Calculated properties

## orthorhombic BaCuF$_4$ [Cmc2$_1$]
r²SCAN results
enthalpy of formation: -3.0 eV/atom